DFT results

CV2(110) surface (space group Pbcn), 10.6 Å thin film / LDA (remark: doubtful: it includes the strain energy of another functional's geometry) / specific surface energy: 3.57 J m⁻²
AgAu2Zn(110) surface (space group P4/mmm), 10.4 Å thin film / HSE12s (remark: doubtful: it includes the strain energy of another functional's geometry) / specific surface energy: 0.86 J m⁻²
Cl3HgTl(010) surface (space group Pnma), 8.6 Å thin film / SevenNet-l3i5 (machine-learned potential) / specific surface energy: 0.07 J m⁻²
Heusler MgNi2Sb(110) surface, 6.5 Å thin film / r2SCAN / specific surface energy: 0.90 J m⁻²
AlCuZr(11-20) surface (space group P-6m2), 6.3 Å thin film / PET-MAD-S 1.6 (machine-learned potential) / specific surface energy: 1.91 J m⁻²
cuprite (copper(I) oxide), (311) facet, 6.4 Å thin film / MACE-MPA-0 (machine-learned potential) / specific surface energy: 0.74 J m⁻²
MoNbW4(100) surface (space group C2/m), 7.8 Å thin film / HSE06 (remark: doubtful: it includes the strain energy of another functional's geometry) / specific surface energy: 3.90 J m⁻²
Ba3Cu2Pd2(010) surface (space group C2/m), 8.7 Å thin film / PBEsol / specific surface energy: 0.72 J m⁻²